Calculated properties

At the RPBE//r²SCAN+rVV10 level, the etch step (*O)3SiF + HF(g) + iPrOH(g) → (*O)2SiF2 + *OH + CH3(CH(CH3)(OH))(g) (HF breaking the Si-O back bond, with iPrOH as the proton's relay) on amorphous SiO2 with 4.1 OH per nm² (at the Si that starts bonded to F at 1.58, O at 1.60, O at 1.61 and O at 1.63 Å, whose 1.61 Å bond breaks, 1.45 nm² cell) (remark: r2SCAN+rVV10 missed its lab check on barriers; a higher saddle may lie on the way; one patch of a glass that a learned potential made; one site of one small amorphous model; the reference surface relaxed to a lower form; the surface is metastable, as it has a lower form) shows an activation barrier (from the adsorbed state) of 1.15 eV.